gas-phase reaction Zr(OMe)3(OtBu) → Zr(OMe)2(OtBu) + OMe by a collision-limit estimate on ωB97M(2)//PBE0-D3(BJ) (remark: not checked against measurements) -> log10 of the upper limit to the high-pressure-limit rate constant (s⁻¹) at 200 °C -31.9, log10 of the upper limit to the high-pressure-limit rate constant (s⁻¹) at 300 °C -22.8, log10 of the upper limit to the high-pressure-limit rate constant (s⁻¹) at 400 °C -16.4
gas-phase reaction AsCl3 → AsCl2 + Cl by a collision-limit estimate on CCSD(T)//PBE0-D3(BJ) (remark: not checked against measurements) -> log10 of the upper limit to the high-pressure-limit rate constant (s⁻¹) at 200 °C -15.7, log10 of the upper limit to the high-pressure-limit rate constant (s⁻¹) at 300 °C -10.0, log10 of the upper limit to the high-pressure-limit rate constant (s⁻¹) at 400 °C -6.0
gas-phase reaction Zr(MeCp)(OH)3 → Zr(MeCp)(OH)2 + OH by a collision-limit estimate on r2SCAN-D4//PBE0-D3(BJ) (remark: not checked against measurements) -> log10 of the upper limit to the high-pressure-limit rate constant (s⁻¹) at 200 °C -35.3, log10 of the upper limit to the high-pressure-limit rate constant (s⁻¹) at 300 °C -26.0, log10 of the upper limit to the high-pressure-limit rate constant (s⁻¹) at 400 °C -19.6
gas-phase reaction SnMe3(O2CH) → SnMe3 + O2CH by a collision-limit estimate on ωB97M(2)//PBE0-D3(BJ) (remark: not checked against measurements) -> log10 of the upper limit to the high-pressure-limit rate constant (s⁻¹) at 200 °C -27.4, log10 of the upper limit to the high-pressure-limit rate constant (s⁻¹) at 300 °C -19.3, log10 of the upper limit to the high-pressure-limit rate constant (s⁻¹) at 400 °C -13.6
gas-phase reaction Zn(NHMe)2 → Zn(NHMe) + NHMe by a collision-limit estimate on CCSD(T)//PBE0-D3(BJ) (remark: not checked against measurements) -> log10 of the upper limit to the high-pressure-limit rate constant (s⁻¹) at 200 °C -17.7, log10 of the upper limit to the high-pressure-limit rate constant (s⁻¹) at 300 °C -11.2, log10 of the upper limit to the high-pressure-limit rate constant (s⁻¹) at 400 °C -6.7
gas-phase reaction GeMe3(OH) → GeMe3 + OH by a collision-limit estimate on CCSD(T)//PBE0-D3(BJ) (remark: not checked against measurements) -> log10 of the upper limit to the high-pressure-limit rate constant (s⁻¹) at 200 °C -31.9, log10 of the upper limit to the high-pressure-limit rate constant (s⁻¹) at 300 °C -23.3, log10 of the upper limit to the high-pressure-limit rate constant (s⁻¹) at 400 °C -17.2
gas-phase reaction Ga(CF3)Cl2 → Ga(CF3)Cl + Cl by a collision-limit estimate on ωB97M(2)//PBE0-D3(BJ) (remark: not checked against measurements) -> log10 of the upper limit to the high-pressure-limit rate constant (s⁻¹) at 200 °C -28.9, log10 of the upper limit to the high-pressure-limit rate constant (s⁻¹) at 300 °C -20.9, log10 of the upper limit to the high-pressure-limit rate constant (s⁻¹) at 400 °C -15.4
gas-phase reaction GaCl2(NiPr2) → GaCl2 + NiPr2 by a collision-limit estimate on PBE0-D3(BJ) (remark: not checked against measurements) -> log10 of the upper limit to the high-pressure-limit rate constant (s⁻¹) at 200 °C -12.0, log10 of the upper limit to the high-pressure-limit rate constant (s⁻¹) at 300 °C -6.4, log10 of the upper limit to the high-pressure-limit rate constant (s⁻¹) at 400 °C -2.4
the gas-phase reaction Mo(NtBu)2(NH2)2 → Mo(NtBu)2(NH2) + NH2 by a collision-limit estimate on ωB97M(2)//PBE0-D3(BJ) (remark: not checked against measurements) -> log10 of the upper limit to the high-pressure-limit rate constant (s⁻¹) at 200 °C -20.6, log10 of the upper limit to the high-pressure-limit rate constant (s⁻¹) at 300 °C -13.8, log10 of the upper limit to the high-pressure-limit rate constant (s⁻¹) at 400 °C -9.0
the gas-phase reaction PCl2(SMe) → PCl2 + SMe by a collision-limit estimate on CCSD(T)//PBE0-D3(BJ) (remark: not checked against measurements) -> log10 of the upper limit to the high-pressure-limit rate constant (s⁻¹) at 200 °C -9.4, log10 of the upper limit to the high-pressure-limit rate constant (s⁻¹) at 300 °C -4.5, log10 of the upper limit to the high-pressure-limit rate constant (s⁻¹) at 400 °C -1.1
gas-phase reaction Sn(SMe)4 → Sn(SMe)3 + SMe by a collision-limit estimate on ωB97M-V//PBE0-D3(BJ) (remark: not checked against measurements) -> log10 of the upper limit to the high-pressure-limit rate constant (s⁻¹) at 200 °C -10.6, log10 of the upper limit to the high-pressure-limit rate constant (s⁻¹) at 300 °C -5.3, log10 of the upper limit to the high-pressure-limit rate constant (s⁻¹) at 400 °C -1.5
the gas-phase reaction GeH3(nPr) → GeH3 + nPr by a collision-limit estimate on ωB97M(2)//PBE0-D3(BJ) (remark: not checked against measurements) -> log10 of the upper limit to the high-pressure-limit rate constant (s⁻¹) at 200 °C -16.2, log10 of the upper limit to the high-pressure-limit rate constant (s⁻¹) at 300 °C -10.1, log10 of the upper limit to the high-pressure-limit rate constant (s⁻¹) at 400 °C -5.8
the gas-phase reaction RuH2(PF3)4 → RuH(PF3)4 + H by a collision-limit estimate on ωB97M-V//PBE0-D3(BJ) (remark: not checked against measurements) -> log10 of the upper limit to the high-pressure-limit rate constant (s⁻¹) at 200 °C -19.2, log10 of the upper limit to the high-pressure-limit rate constant (s⁻¹) at 300 °C -13.0, log10 of the upper limit to the high-pressure-limit rate constant (s⁻¹) at 400 °C -8.6
the gas-phase reaction HfCp2Me2 → HfCp2Me + Me by a collision-limit estimate on PBE0-D3(BJ) (remark: not checked against measurements) -> log10 of the upper limit to the high-pressure-limit rate constant (s⁻¹) at 200 °C -11.0, log10 of the upper limit to the high-pressure-limit rate constant (s⁻¹) at 300 °C -5.8, log10 of the upper limit to the high-pressure-limit rate constant (s⁻¹) at 400 °C -2.2
gas-phase reaction ScCp2(iPr) → ScCp2 + iPr by a collision-limit estimate on CCSD(T)//PBE0-D3(BJ) (remark: not checked against measurements) -> log10 of the upper limit to the high-pressure-limit rate constant (s⁻¹) at 200 °C -6.0, log10 of the upper limit to the high-pressure-limit rate constant (s⁻¹) at 300 °C -1.4, log10 of the upper limit to the high-pressure-limit rate constant (s⁻¹) at 400 °C 1.8
gas-phase reaction Cu(iPr-amd) → Cu + iPr-amd, iPr-amd: N,N'-diisopropylacetamidinato by a collision-limit estimate on PBE0-D3(BJ) (remark: not checked against measurements) -> log10 of the upper limit to the high-pressure-limit rate constant (s⁻¹) at 200 °C -10.5, log10 of the upper limit to the high-pressure-limit rate constant (s⁻¹) at 300 °C -5.7, log10 of the upper limit to the high-pressure-limit rate constant (s⁻¹) at 400 °C -2.4
gas-phase reaction AlMe2Et → AlMe2 + Et by a collision-limit estimate on CCSD(T)//PBE0-D3(BJ) (remark: not checked against measurements) -> log10 of the upper limit to the high-pressure-limit rate constant (s⁻¹) at 200 °C -17.0, log10 of the upper limit to the high-pressure-limit rate constant (s⁻¹) at 300 °C -10.8, log10 of the upper limit to the high-pressure-limit rate constant (s⁻¹) at 400 °C -6.4
gas-phase reaction SiCl3(NHEt) → SiCl3 + NHEt by a collision-limit estimate on ωB97M-V//PBE0-D3(BJ) (remark: not checked against measurements) -> log10 of the upper limit to the high-pressure-limit rate constant (s⁻¹) at 200 °C -29.3, log10 of the upper limit to the high-pressure-limit rate constant (s⁻¹) at 300 °C -20.8, log10 of the upper limit to the high-pressure-limit rate constant (s⁻¹) at 400 °C -14.8
the gas-phase reaction SiH2(NMe2)2 → SiH2(NMe2) + NMe2 by a collision-limit estimate on CCSD(T)//PBE0-D3(BJ) (remark: not checked against measurements) -> log10 of the upper limit to the high-pressure-limit rate constant (s⁻¹) at 200 °C -22.9, log10 of the upper limit to the high-pressure-limit rate constant (s⁻¹) at 300 °C -15.4, log10 of the upper limit to the high-pressure-limit rate constant (s⁻¹) at 400 °C -10.1
gas-phase reaction TiCl3(NMe2) → TiCl2(NMe2) + Cl by a collision-limit estimate on CCSD(T)//PBE0-D3(BJ) (remark: not checked against measurements) -> log10 of the upper limit to the high-pressure-limit rate constant (s⁻¹) at 200 °C -27.9, log10 of the upper limit to the high-pressure-limit rate constant (s⁻¹) at 300 °C -20.1, log10 of the upper limit to the high-pressure-limit rate constant (s⁻¹) at 400 °C -14.6
gas-phase reaction ReF2 → ReF + F by a collision-limit estimate on r2SCAN-D4//PBE0-D3(BJ) (remark: not checked against measurements; a ground state's spin is unsure) -> log10 of the upper limit to the high-pressure-limit rate constant (s⁻¹) at 200 °C -47.0, log10 of the upper limit to the high-pressure-limit rate constant (s⁻¹) at 300 °C -35.9, log10 of the upper limit to the high-pressure-limit rate constant (s⁻¹) at 400 °C -28.1
gas-phase reaction [Sr(OH)2]2 → 2 Sr(OH)2 by a collision-limit estimate on CCSD(T)//PBE0-D3(BJ) (remark: not checked against measurements) -> log10 of the upper limit to the high-pressure-limit rate constant (s⁻¹) at 200 °C -11.9, log10 of the upper limit to the high-pressure-limit rate constant (s⁻¹) at 300 °C -6.8, log10 of the upper limit to the high-pressure-limit rate constant (s⁻¹) at 400 °C -3.3
gas-phase reaction Ti(NMe2)3(OMe) → Ti(NMe2)2(OMe) + NMe2 by a collision-limit estimate on CCSD(T)//PBE0-D3(BJ) (remark: not checked against measurements) -> log10 of the upper limit to the high-pressure-limit rate constant (s⁻¹) at 200 °C -17.4, log10 of the upper limit to the high-pressure-limit rate constant (s⁻¹) at 300 °C -10.8, log10 of the upper limit to the high-pressure-limit rate constant (s⁻¹) at 400 °C -6.3
gas-phase reaction SbCl2(NCO) → SbCl2 + NCO by a collision-limit estimate on ωB97M-V//PBE0-D3(BJ) (remark: not checked against measurements) -> log10 of the upper limit to the high-pressure-limit rate constant (s⁻¹) at 200 °C -17.3, log10 of the upper limit to the high-pressure-limit rate constant (s⁻¹) at 300 °C -11.1, log10 of the upper limit to the high-pressure-limit rate constant (s⁻¹) at 400 °C -6.8
the gas-phase reaction MoCl4(OiPr) → MoCl4 + OiPr by a collision-limit estimate on r2SCAN-D4//PBE0-D3(BJ) (remark: not checked against measurements) -> log10 of the upper limit to the high-pressure-limit rate constant (s⁻¹) at 200 °C -7.7, log10 of the upper limit to the high-pressure-limit rate constant (s⁻¹) at 300 °C -3.0, log10 of the upper limit to the high-pressure-limit rate constant (s⁻¹) at 400 °C 0.2
gas-phase reaction GeH3(iPr) → GeH3 + iPr by a collision-limit estimate on r2SCAN-D4//PBE0-D3(BJ) (remark: not checked against measurements) -> log10 of the upper limit to the high-pressure-limit rate constant (s⁻¹) at 200 °C -10.5, log10 of the upper limit to the high-pressure-limit rate constant (s⁻¹) at 300 °C -5.4, log10 of the upper limit to the high-pressure-limit rate constant (s⁻¹) at 400 °C -1.8
the gas-phase reaction HfF4(NCMe) → HfF4 + MeCN, NCMe: acetonitrile by a collision-limit estimate on r2SCAN-D4//PBE0-D3(BJ) (remark: not checked against measurements) -> log10 of the upper limit to the high-pressure-limit rate constant (s⁻¹) at 200 °C 8.5, log10 of the upper limit to the high-pressure-limit rate constant (s⁻¹) at 300 °C 10.0, log10 of the upper limit to the high-pressure-limit rate constant (s⁻¹) at 400 °C 11.0
gas-phase reaction RuBr3 → RuBr2 + Br by a collision-limit estimate on PBE0-D3(BJ) (remark: not checked against measurements; spin-orbit coupling is treated only roughly) -> log10 of the upper limit to the high-pressure-limit rate constant (s⁻¹) at 200 °C -6.9, log10 of the upper limit to the high-pressure-limit rate constant (s⁻¹) at 300 °C -3.0, log10 of the upper limit to the high-pressure-limit rate constant (s⁻¹) at 400 °C -0.3
gas-phase reaction VOBr3 → VOBr2 + Br by a collision-limit estimate on ωB97M(2)//PBE0-D3(BJ) (remark: not checked against measurements) -> log10 of the upper limit to the high-pressure-limit rate constant (s⁻¹) at 200 °C -15.4, log10 of the upper limit to the high-pressure-limit rate constant (s⁻¹) at 300 °C -9.7, log10 of the upper limit to the high-pressure-limit rate constant (s⁻¹) at 400 °C -5.7
gas-phase reaction Ti(NH2)4 → Ti(NH2)3 + NH2 by a collision-limit estimate on r2SCAN-D4//PBE0-D3(BJ) (remark: not checked against measurements) -> log10 of the upper limit to the high-pressure-limit rate constant (s⁻¹) at 200 °C -20.9, log10 of the upper limit to the high-pressure-limit rate constant (s⁻¹) at 300 °C -14.1, log10 of the upper limit to the high-pressure-limit rate constant (s⁻¹) at 400 °C -9.3
gas-phase reaction HfMe(OMe)3 → HfMe(OMe)2 + OMe by a collision-limit estimate on PBE0-D3(BJ) (remark: not checked against measurements) -> log10 of the upper limit to the high-pressure-limit rate constant (s⁻¹) at 200 °C -34.2, log10 of the upper limit to the high-pressure-limit rate constant (s⁻¹) at 300 °C -24.8, log10 of the upper limit to the high-pressure-limit rate constant (s⁻¹) at 400 °C -18.1
gas-phase reaction TaCl4(hmds) → TaCl4 + hmds, hmds: bis(trimethylsilyl)amido by a collision-limit estimate on ωB97M(2)//PBE0-D3(BJ) (remark: not checked against measurements) -> log10 of the upper limit to the high-pressure-limit rate constant (s⁻¹) at 200 °C -20.8, log10 of the upper limit to the high-pressure-limit rate constant (s⁻¹) at 300 °C -13.3, log10 of the upper limit to the high-pressure-limit rate constant (s⁻¹) at 400 °C -8.2